Crystal & Space group & System & Functional & Direction-averaged surface stress (tensile positive) [N/m] \\
\hline
MgIn2F4 & C2/c, No. 15 & (010) surface, terminated by 2 In over 2 F and MgF2 & r2SCAN & 0.2 \\
BaWS4 & P21/c & (011) surface, ending in S over S, Ba, W and S & r²SCAN+rVV10 & 0.6 \\
Na2ZnS2 & Ibam, No. 72 & (101) surface, terminated by Na over S & r2SCAN & 0.2 \\
Sr3V2H2O5 & Immm, No. 71 & (001) surface, terminated by O over Sr & r2SCAN & 1.7 \\